Calculated properties

amorphous SiO2 with 4.1 OH groups/nm², Cl atom (bonded to Al; accepting an H bond from O) of intact adsorbed AlMe2Cl, at a coverage of 0.69/nm²
functional: r2SCAN ΔSCF on r2SCAN+rVV10 geometries
remark: not checked against measurements; one small patch, and a learned potential made the glass; the surface is metastable, as it has a lower form
core-level Cl 2p3/2 binding-energy shift (relative to Cl bonded to Al in gaseous AlMe2Cl): -1.06 eV
initial-state part of the Cl 2p3/2 shift (relative to Cl bonded to Al in gaseous AlMe2Cl): -0.26 eV
final-state (screening) part of the Cl 2p3/2 shift (relative to Cl bonded to Al in gaseous AlMe2Cl): -0.80 eV

bare Ru(0001) surface, Cl atom (bonded to 3 Ru of the surface) of the adsorbed product of the step MoCl5 → MoCl4* + Cl*, at a coverage of 0.99/nm²
functional: r2SCAN ΔSCF on r2SCAN+rVV10 geometries
remark: not checked against measurements; the product may have lower forms
core-level Cl 2p3/2 binding-energy shift (relative to Cl bonded to H in gaseous HCl, after adding the adsorbate-free surface's work function): -3.58 eV
initial-state part of the Cl 2p3/2 shift (relative to Cl bonded to H in gaseous HCl, after adding the adsorbate-free surface's work function): 0.90 eV
final-state (screening) part of the Cl 2p3/2 shift (relative to Cl bonded to H in gaseous HCl, after adding the adsorbate-free surface's work function): -4.48 eV

amorphous Al2O3 with 7.2 OH per nm², Cl atom (bonded to Si; Cl-Si 2.36 Å; one of 2 alike) of intact adsorbed SiMeCl3, coverage 0.90 per nm²
functional: r2SCAN ΔSCF on r2SCAN+rVV10 geometries
remark: not checked against measurements; one small patch, and a learned potential made the glass; the surface is metastable, as it has a lower form; at best metastable, as a reacted form is lower; a bond of the surface opens
core-level Cl 2p3/2 binding-energy shift (relative to Cl bonded to Si in gaseous SiMeCl3): -3.13 eV
initial-state part of the Cl 2p3/2 shift (relative to Cl bonded to Si in gaseous SiMeCl3): -1.98 eV
final-state (screening) part of the Cl 2p3/2 shift (relative to Cl bonded to Si in gaseous SiMeCl3): -1.15 eV